Computed values

According to transition-state theory on r2SCAN+rVV10, tricarbonyl(trimethylenemethane)ruthenium adsorbed on a full inhibitor layer of butanethiol (bound by BuSH → C4H9S* + H*; 0.8 per nm²) on bare amorphous HfO₂ surface (1.19 nm² cell) (remark: not checked against measurements; one patch of a glass that a learned potential made; with estimated vibrations) has an activation energy of non-dissociative desorption at 250 °C (Arrhenius) of 1.12 eV, a log10 of the attempt frequency for molecular desorption in s⁻¹ at 250 °C of 17.0, a log10 of the first-order rate constant for molecular desorption in s⁻¹ at 150 °C of 3.7, a log10 of the first-order rate constant for molecular desorption in s⁻¹ at 250 °C of 6.3 and a log10 of the first-order rate constant for molecular desorption in s⁻¹ at 350 °C of 8.0.
According to transition-state theory on optB88-vdW//r2SCAN+rVV10, TiCl4 adsorbed on a full inhibitor layer of (dimethylamino)trimethylsilane (bound by SiMe3(NMe2) + H* → SiC3H9* + C2H7N; 3.4 per nm²), less one molecule per cell, on amorphous TiO₂ surface with an OH density of 4.1 nm⁻² (1.46 nm² cell) (remark: not checked against measurements; it binds more strongly between the inhibitors; one patch of a glass that a learned potential made; rates may be too high at low temperature; with estimated vibrations) has an activation energy of non-dissociative desorption at 250 °C (Arrhenius) of 0.95 eV, a log10 of the first-order rate constant for molecular desorption in s⁻¹ at 150 °C of 6.8, a log10 of the first-order rate constant for molecular desorption in s⁻¹ at 250 °C of 8.9 and a log10 of the first-order rate constant for molecular desorption in s⁻¹ at 350 °C of 10.4.
At the transition-state theory on optB88-vdW//r2SCAN+rVV10 level, the reaction Ru(tmm)(CO)3 → C7H5O3Ru* + H* (by C-H scission; Ru(tmm)(CO)3 = tricarbonyl(trimethylenemethane)ruthenium) at a full inhibitor layer of aniline (bound by aniline → C6H6N* + ½ H2; 3.4 per nm²), less one molecule per cell, on uncovered WC(0001) terminated by W (0.88 nm² cell, gas at 10 Pa) (remark: not checked against measurements; the layer has a lower form; with estimated vibrations) shows a log10 of the net rate per site in s⁻¹ at 150 °C, ignoring competing reactions of 4.2, a log10 of the net rate per site in s⁻¹ at 250 °C, ignoring competing reactions of 4.2 and a log10 of the net rate per site in s⁻¹ at 350 °C, ignoring competing reactions of 4.1.
At the optB88-vdW//r2SCAN+rVV10 level, Si(NCO)4 adsorbed on methylated amorphous SiO₂ as a model for SiOCH, with 2.8 Si–CH₃ nm⁻² and 1.4 OH nm⁻² (1.45 nm² cell) (remark: not checked against measurements; one patch of a glass that a learned potential made; the slab may have a lower form) shows an E_ads of the molecule (negative = bound) of -1.06 eV.
At the optB88-vdW//r2SCAN+rVV10 level, the reaction HfCp(NMe2)3 → C11H22HfN3* + H* (by C-H scission; HfCp(NMe2)3 = (cyclopentadienyl)tris(dimethylamido)hafnium) at a full inhibitor layer of butyl(dimethylamino)dimethylsilane (bound by SiMe2(nBu)(NMe2) → SiC8H20N* + ½ H2; 1.9 per nm²) on bare Ru(0001) slab (1.57 nm² cell) (remark: not checked against measurements; the inhibitors move aside, over an unknown barrier) shows an apparent barrier (transition state vs. separated reactants) of 0.35 eV, an activation barrier from the adsorbed state of 1.38 eV and a ΔE‡ shift of the TS level by the inhibitor (inhibited − uninhibited, best site on each) of 2.52 eV.
At the transition-state theory on optB88-vdW//r2SCAN+rVV10 level, tricarbonyl(trimethylenemethane)ruthenium adsorbed on a full inhibitor layer of aniline (bound by aniline → C6H6N* + ½ H2; 3.9 per nm²), less one molecule per cell, on bare Cu(100) slab (1.01 nm² cell, gas at 10 Pa) (remark: not checked against measurements; with estimated vibrations) shows a log10 of the fractional coverage of physisorbed or chemisorbed intact molecules in equilibrium with the gas at 250 °C, not counting reactions of -6.5.
According to r2SCAN+rVV10, the reaction [C6H5N]H* + CoCp(CO)2 → [C6H5N]Co(CO)2* + CpH (CoCp(CO)2 = dicarbonyl(cyclopentadienyl)cobalt) at a full inhibitor layer of aniline (bound by aniline → C6H6N* + ½ H2; 2.0 per nm²), less one molecule per cell, on bare Co(0001) slab (1.47 nm² cell) (remark: other bonds change too) has an atoms-in-molecules (AIM) charge of the reacting N atom at the transition state of -1.19 e, an atoms-in-molecules (AIM) charge of the reacting H atom at the transition state of 0.31 e, an atoms-in-molecules (AIM) charge of the reacting Co atom at the transition state of 0.58 e and an atoms-in-molecules (AIM) charge of the reacting C atom at the transition state of -0.16 e.
At the optB88-vdW//r2SCAN+rVV10 level, the reaction CH3S* + H2 → MeSH + H* at a full inhibitor layer of methanethiol (bound by MeSH → CH3S* + ½ H2; 8.1 per nm²) on bare W(110) (1.48 nm² cell) (remark: r2SCAN+rVV10 missed its lab check on layers' densities and losses) shows an adsorbed-product state energy with respect to the isolated reactants of 0.75 eV, a ΔE, separated reactants → separated products of 0.74 eV and a reaction energy for desorption of the gaseous product of -0.01 eV.
According to transition-state theory on r2SCAN+rVV10, tetrakis(dimethylamido)molybdenum adsorbed on disordered RuO₂ layer on Ru(0001), with 3.8 OH per nm² (a model of ruthenium's native oxide) (1.57 nm² cell) (remark: not checked against measurements; includes a change of the surface's moments; includes a rearrangement of the surface; one patch of a glass that a learned potential made) has an activation energy of non-dissociative desorption at 250 °C (Arrhenius) of 3.65 eV, a log10 of the attempt frequency for molecular desorption in s⁻¹ at 250 °C of 21.8, a log10 of the first-order rate constant for molecular desorption in s⁻¹ at 150 °C of -21.8, a log10 of the first-order rate constant for molecular desorption in s⁻¹ at 250 °C of -13.4, a log10 of the first-order rate constant for molecular desorption in s⁻¹ at 350 °C of -7.8 and a log10 of the first-order rate constant for molecular desorption in s⁻¹ at 450 °C of -3.8.
At the transition-state theory on rev-vdW-DF2//r2SCAN+rVV10 level, tricarbonyl(2,3-dimethylbutadiene)ruthenium adsorbed on β-Si3N4(0001) with 6.0 Si-H and 6.0 NH per nm² (1.50 nm² cell, gas at 10 Pa) (remark: not checked against measurements) shows a log10 of the fractional coverage of physisorbed or chemisorbed intact molecules in equilibrium with the gas at 250 °C, not counting reactions of -9.8.
At the transition-state theory on r2SCAN+rVV10 (no better than guessing on published processes) level, the initial uptake of bis(ethylcyclopentadienyl)ruthenium with no inhibitor on bare Ir(111) surface versus a methylated amorphous SiO₂ surface used to model SiOCH, with 2.8 Si-CH₃ and 1.4 OH per nm² (precursor at 10 Pa) (remark: this method missed its lab check on sticking probabilities; first steps on ideal surfaces, not a film's selectivity; one patch of a glass that a learned potential made; the slab may have a lower form; this approach missed its lab check on selectivity; uptake on Ir(111) may be too high; uptake on SiOCH may be too high) shows a log10 of the uptake selectivity for Ir(111) over SiOCH (ratio of rates) at 250 °C of 18.6 and a log10 of the uptake selectivity for Ir(111) over SiOCH (ratio of rates) at 350 °C of 15.6.
At the transition-state theory on optB88-vdW//r2SCAN+rVV10 level, the reaction Ru(tmm)(CO)3 → C7H5O3Ru* + H* (by C-H scission; Ru(tmm)(CO)3 = tricarbonyl(trimethylenemethane)ruthenium) on clean (100) surface of TiC (1.21 nm² cell, gas at 10 Pa) (remark: r2SCAN+rVV10 missed its lab check on sticking probabilities; a lower, reacted state exists; with estimated vibrations) shows a log10 k_fwd (k_fwd in s⁻¹, adsorbed reactant) at 250 °C of -2.8.
At the transition-state theory on optB88-vdW//r2SCAN+rVV10 level, the reaction Hf(MeCp)2Me2 → HfC12H13* + H* + CH3* + CH3* (in which further bonds part too; Hf(MeCp)2Me2 = dimethylbis(methylcyclopentadienyl)hafnium) on bare Mo(110) (1.12 nm² cell, gas at 10 Pa) (remark: r2SCAN+rVV10 missed its lab check on sticking probabilities; a higher saddle may lie on the way; crowded by its periodic images; other bonds change too) shows a base-10 logarithm of the reverse rate coefficient in s⁻¹ at 250 °C of -1.3 and a log10 of the reaction probability at 250 °C of 0.0.
At the transition-state theory on HSE06-D3(BJ)//r2SCAN+rVV10 level, the reaction Si-H* + Hf(MeCp)2Me(OMe) → Si-Me* + HfH(MeCp)2(OMe) (Hf(MeCp)2Me(OMe) = methoxo(methyl)bis(methylcyclopentadienyl)hafnium) on H-passivated 4H-SiC(0001) with one H atom per top-layer Si (0.98 nm² cell, gas at 10 Pa) (remark: r2SCAN+rVV10 missed its lab check on sticking probabilities; a lower path may exist; on the hexagonally stacked one of this polytype's two terraces; with estimated vibrations) shows a log10 k_fwd (k_fwd in s⁻¹, adsorbed reactant) at 250 °C of -13.6.
According to transition-state theory on optB88-vdW//r2SCAN+rVV10, the reaction O-H* + MoO2Cl2 → O-MoO2Cl* + HCl at a full inhibitor layer of acetylacetone (enol) (bound by Hacac + OH* → C5H7O2* + H2O; 2.8 per nm²) on Co native oxide surface model: wurtzite CoO(0001), 5.7 OH/nm², all bridging (1.40 nm² cell, gas at 10 Pa) (remark: not checked against measurements; from a constrained structure, not a true saddle; the top may be a constrained point on the way into the layer; the true top may be higher; this method nearly closes the oxide's gap; with estimated vibrations) has a log10 of the net rate per site in s⁻¹ at 250 °C, ignoring competing reactions of -4.1, a log10 of the net rate per site in s⁻¹ at 400 °C, ignoring competing reactions of -0.5 and a log10 of the net rate per site in s⁻¹ at 550 °C, ignoring competing reactions of 1.9.
At the transition-state theory on ωB97M-V//r2SCAN+rVV10 level, the reaction C4H10O3P* + H2O → BuPO3H2 + OH* at a full inhibitor layer of butylphosphonic acid (bound by BuPO3H2 + OH* → PC4H10O3* + H2O; 5.4 per nm²) on amorphous Al₂O₃ surface with an OH density of 7.2 nm⁻² (1.11 nm² cell, gas at 10 Pa) (remark: r2SCAN+rVV10 missed its lab check on layers' densities and losses; an upper limit; one patch of a glass that a learned potential made; other bonds change too; the loss may only thin the layer; the reference surface relaxed to a lower form; the slab has a lower form) shows a log10 of the net rate per site in s⁻¹ at 150 °C, ignoring competing reactions of -10.8, a log10 of the net rate per site in s⁻¹ at 250 °C, ignoring competing reactions of -7.4, a log10 of the net rate per site in s⁻¹ at 350 °C, ignoring competing reactions of -6.0 and a log10 of the net rate per site in s⁻¹ at 450 °C, ignoring competing reactions of -5.2.